{"formula": "Co5Cu3", "sg": "R-3m", "xc": "PBEsol", "net magnetic moment [μB/atom]": 1.00}
{"formula": "Hf2VSe6", "sg": "C2/m", "xc": "LDA", "net magnetic moment [μB/atom]": 0.13}
{"formula": "ZrMn2Zn3", "sg": "P4/mmm", "case": "-2% biaxial strain in the (001) plane", "xc": "PBEsol", "net magnetic moment [μB/atom]": 0.00}
{"formula": "WMoCo6", "sg": "P-6m2", "xc": "LAK", "remark": "doubtful", "net magnetic moment [μB/atom]": 0.53}
{"formula": "Mo2Re2S3Te5", "sg": "P3m1", "xc": "vdW-DF-cx", "net magnetic moment [μB/atom]": 0.02}
{"formula": "MnFe3PtNi", "sg": "Pm", "xc": "BLYP", "net magnetic moment [μB/atom]": 1.55}
{"formula": "rhombohedral BiFeO3", "sg": "R3c", "case": "+5.4% shear strain between [1-100] and [11-20]", "xc": "PBEsol", "net magnetic moment [μB/atom]": 0.00, "experimental value": "BiFeO3 (perovskite): saturation moment per atom 0.01 μB (in a saturating field, 5 K, weak ferromagnetism of canted antiferromagnet, epitaxial film, SQUID magnetometry)"}
{"formula": "Eu2SnSeTe2", "sg": "Immm", "xc": "r2SCAN", "net magnetic moment [μB/atom]": 2.32}